{"formula": "La2Au4AgGa3", "sg": "C222", "case": "Au-site Li (site 2 of 3), 1 of 12 replaced", "xc": "r2SCAN+rVV10", "substitution energy [eV]": 0.34}
{"formula": "Sb2AsS2", "sg": "C2/m", "case": "Au substituting for Sb (3-fold site), 1 in 12", "xc": "r2SCAN+rVV10", "substitution energy [eV]": 1.67}
{"formula": "rutile-type SiO2", "case": "Si-site Cr, 1 of 16 replaced", "xc": "DFT-r2SCAN", "substitution energy [eV]": 2.73}
{"formula": "Cd6ZnS2Se5", "sg": "R3m", "case": "In substituting for Cd (site 1 of 6), 1 in 24", "xc": "DFT-PBEsol", "substitution energy [eV]": 0.65}
{"formula": "RhNbSe2Te2", "sg": "Pm", "case": "Se-site Cl (next to 2 Nb and 1 Rh), 1 of 8 replaced", "xc": "rev-vdW-DF2", "substitution energy [eV]": -0.07}
{"formula": "Hf3InN", "sg": "Cmcm", "case": "In-site Si, 1 of 6 replaced", "xc": "DFT-HSE06", "substitution energy [eV]": -0.89}
{"formula": "Ti5NiSb3", "sg": "P63/mcm", "case": "Ti-site Hf (8-fold site), 1 of 20 replaced", "xc": "OFR2", "remark": "doubtful: it includes the strain energy of another functional's geometry", "substitution energy [eV]": 0.28}
{"formula": "Mg4Co", "sg": "I4/m", "case": "Cd substituting for Mg, 1 in 20", "xc": "AM05", "remark": "doubtful: it includes the strain energy of another functional's geometry", "substitution energy [eV]": -0.16}